Task: estimate the r²SCAN ΔSCF on r²SCAN+rVV10 geometries result for a surface Mo atom (bonded to 10 Mo, and to 2 F of the adsorbate; level with the adsorbate-free surface's top heavy atom; one of 2 alike) beside the adsorbed product of the step WF4* → WF3* + F* (earlier: WF6 dissociates at its bond to F, then the fragment gives F to the face) on adsorbate-free Mo(110) (areal coverage of 0.89 per square nanometer) (remark: its lab check passed, but had no case like this; the product may have lower forms).
Answer: core-level Mo 3d5/2 binding energy (from the Fermi level, calibrated to one measured line) 227.99 eV, core-level Mo 3d5/2 binding-energy shift (relative to the substrate's own line) 0.09 eV, initial-state part of the Mo 3d5/2 shift (relative to the substrate's own line) 0.26 eV and final-state (screening) part of the Mo 3d5/2 shift (relative to the substrate's own line) -0.17 eV